1. GaAs (F-43m) at a substitutional C doping level of 8.1×10²⁰ cm⁻³ (As-site dopant fraction x = 3.7%), regularly spaced neutral dopants, constrained to the pristine r2SCAN cell, no SO coupling: LAK on r2SCAN geometries (remark: not checked against measurements) Fermi level position below the VBM in a rigid-band model of the undoped host with the same number of holes 0.247 eV, electronic density of states at E_F from the undoped band structure, held rigid with the same number of valence band holes 5.2e+21 per eV per cm³
2. MoSe2 (2H polytype, P63/mmc) containing 3.2×10²⁰ Ta atoms per cm³ on 2% of its Mo lattice sites, layered bulk, neutral dopants in a periodic supercell, undoped r2SCAN+rVV10 lattice parameters, without SOC: LAK on r2SCAN+rVV10 geometries (remark: not checked against measurements) E_V − E_F 0.161 eV, conduction band minimum relative to the Fermi level 1.200 eV
3. 4H-SiC:Ga (P63mc, 1.56% of Si sites, [Ga] = 7.6×10²⁰ cm⁻³), neutral impurity under periodic boundary conditions, hexagonal-layer site surrounded by 4 C, site-symmetry group 3m, cell held at the undoped r2SCAN lattice, without spin-orbit coupling: HSE06 on r2SCAN geometries (remark: not checked against measurements; another form is close in energy, and other methods may prefer it) Fermi level position below the VBM in a rigid-band model of the undoped host with the same number of holes 0.139 eV, electronic density of states at E_F from the undoped band structure, held rigid with the same number of valence band holes 8.2e+21 per eV per cm³
4. InAs (F-43m) at a substitutional Ge doping level of 5.6×10²⁰ cm⁻³ (As-site dopant fraction x = 3.12%), periodic dopant array, charge state q = 0, cell fixed to the undoped r2SCAN+rVV10 lattice, no SOC: TASK on r2SCAN geometries (remark: not checked against measurements) E_V − E_F 0.171 eV, conduction band minimum relative to the Fermi level 0.805 eV
5. Si3Ge (P-4m2) doped with aluminum to 7.5×10²⁰ cm⁻³ (6.25% of the germanium sites), ordered alloy, neutral dopants in a periodic supercell, undoped r2SCAN lattice parameters, without SOC: r²SCAN (remark: not checked against measurements) VBM position above E_F in the charged, jellium-compensated undoped cell with the same hole count 0.284 eV
6. Ge (Fd-3m) with In on 0.781% of the Ge sites (3.4×10²⁰ cm⁻³), periodic array of neutral dopants, at the undoped r2SCAN lattice, no spin-orbit coupling, conduction band edge taken at L: LAK on r2SCAN geometries (remark: not checked against measurements) VBM position above E_F in the charged, jellium-compensated undoped cell with the same hole count 0.208 eV
7. SiGe (F-43m) with In on 6.25% of the Ge sites (1.5×10²¹ cm⁻³), ordered alloy, periodic array of neutral dopants, at the undoped r2SCAN lattice, no spin-orbit coupling: HSE06 on r2SCAN geometries (remark: not checked against measurements) VBM position above E_F in the charged, jellium-compensated undoped cell with the same hole count 0.450 eV
8. InP (F-43m) with C on 3.7% of the P sites (7.3×10²⁰ cm⁻³), periodic array of neutral dopants, at the undoped r2SCAN+rVV10 lattice, no spin-orbit coupling: HSE06 on r2SCAN geometries (remark: not checked against measurements) Fermi level position below the VBM in a rigid-band model of the undoped host with the same number of holes 0.204 eV, electronic density of states at E_F from the undoped band structure, held rigid with the same number of valence band holes 5.5e+21 per eV per cm³